Calculated properties

Within PBEsol, zinc selenide (-2% [111] uniaxial strain) (remark: doubtful) is found to have a static dielectric constant ε<sub>0</sub> of 10.2. Experiment gives unstrained ZnSe (F-43m) a static permittivity of 9.2 (300 K).
Within PBE, Ag<sub>3</sub>Cu<sub>3</sub>N<sub>2</sub> [P-4m2] (+0.75% [110] uniaxial strain) is found to have a volume per atom of 17.1 Å³ per atom.
Mg<sub>2</sub>C<sub>2</sub>O<sub>3</sub>S<sub>3</sub> [C2] was studied in PBE, where its calculated minimum direct band gap equals 2.575 eV.
PdCoSi<sub>4</sub> [R-3m] (pressurized to 10 GPa) was studied in LAK, where its average DOS within approximately ±0.2 eV of the Fermi level equals 0.168 states/eV per atom.
Within PBE, NiGeAs [F-43m] is found to have an average DOS within approximately ±0.2 eV of the Fermi level of 0.573 states/eV per atom, a Fermi velocity averaged over the Fermi surface of 6.184 10⁵ m/s, an elastic stiffness constant C<sub>11</sub> of 149.4 GPa, an elastic stiffness constant C<sub>12</sub> of 84.44 GPa and an elastic stiffness constant C<sub>44</sub> of -6.52 GPa.
AuAgAl [R3m] (+1.2% [0001]/[11-20] shear strain) was studied in PBEsol, where its mean nearest-neighbor separation equals 2.651 Å, its minimum first-shell distance around Al equals 2.633 Å and its longest Al–neighbour distance in the first coordination sphere equals 2.967 Å.
TiRu3O8 [Immm] was studied in GFN1-xTB (tight binding), where its volume per atom equals 10.3 Å³ per atom.
Within PBEsol, a free-standing 2D crystal of VSeTe (uniaxial Δa/a<sub>0</sub> = +3%, with a the shortest lattice vector) (remark: doubtful: the gap is so narrow that the bands may be inverted) is found to have a directionally averaged hole effective mass (harmonic mean) of 3.638 m_0.
Within PBE, Co<sub>2</sub>Ni<sub>2</sub>ZnSn<sub>11</sub> [P2/m] is found to have a volume per atom of 22.3 Å³ per atom.
Within PBEsol, rock-salt strontium sulfide (pressurized to 3 GPa) is found to have a CBM effective mass of 0.38 m_0.
cadmium sulfide [P6<sub>3</sub>mc] was studied in PBEsol, where its CBM effective mass equals 0.11 m_0. In the lab, CdS (phase not stated) shows an electron mass of 0.21 m_e (weighted average over directions).
Within PET-MAD-S 1.6 (machine-learned potential), GeSi<sub>7</sub> [I-42m] is found to have a shear modulus (VRH average) of 54.07 GPa, an isotropic Young's modulus in the Voigt–Reuss–Hill (VRH) scheme of 133.8 GPa, an elastic stiffness constant C<sub>11</sub> of 137.6 GPa, an elastic stiffness constant C<sub>12</sub> of 58.59 GPa, an elastic stiffness constant C<sub>13</sub> of 58.39 GPa and an elastic stiffness constant C<sub>33</sub> of 137.7 GPa.
Tm<sub>4</sub>Pr<sub>2</sub>Co<sub>2</sub>Sn [Immm] was studied in PBE, where its volume per atom equals 25.4 Å³ per atom.
Co9Cu5 [P3m1] was studied in PBEsol, where its calculated E<sub>gap</sub> equals 0.00 eV.
Within MACE-MPA-0 (machine-learned potential), Ga<sub>2</sub>CS [R3m] is found to have a formation enthalpy of -0.01 eV per atom.
hcp copper [P6<sub>3</sub>/mmc] (biaxially strained by +2.25% in the (10-10) plane, cell otherwise fixed) was studied in PW91, where its average DOS within approximately ±0.2 eV of the Fermi level equals 0.328 states/eV per atom and its Fermi velocity averaged over the Fermi surface equals 9.782 10⁵ m/s.
A free-standing 2D crystal of NiClI (isotropic in-plane strain of +1.2%) was studied in LDA+U (remark: doubtful), where its IP equals 5.49 eV.
A free-standing 2D crystal of Sb<sub>2</sub>Se<sub>2</sub>Te was studied in HSE06 (remark: doubtful), where its IP equals 5.86 eV.
InGaPAs [R3m] (+0.5% biaxial strain in the (0001) plane) was studied in PBEsol, where its out-of-plane strain ε<sub>⊥</sub> for the (0001) orientation equals -0.267 %.
Al<sub>2</sub>PAs [R3m] (pressurized to 3 GPa) was studied in PBEsol, where its relative change in volume ΔV/V<sub>0</sub> equals -3.457 %.
anti-CdI2-type dititanium oxide [P-3m1] (biaxial ε<sub>∥</sub> = +1%, (0001) plane) was studied in PET-MAD-S 1.6 (machine-learned potential), where its volume per atom equals 12.3 Å³ per atom.
WSMoO<sub>9</sub> [P2/m] was studied in PBEsol, where its volume per atom equals 13.0 Å³ per atom.
cubic lead titanate [Pm-3m] was studied in AM05, where its calculated E<sub>gap</sub> equals 1.55 eV.
Within PBE, TaNbN2 [P-6m2] is found to have a volume per atom of 10.7 Å³ per atom.